DFT results

At the PBEsol level, Cd2Zn2S3Se (P3m1) shows an a-axis lattice constant of 3.976 Å, a unit cell dimension c of 13.26 Å, a mass per unit volume of 4.855 g/cm^3, an average nearest-neighbor distance of 2.406 Å, a min. Zn–1NN distance of 2.317 Å and a d_max from Zn to its first coordination shell of 2.435 Å.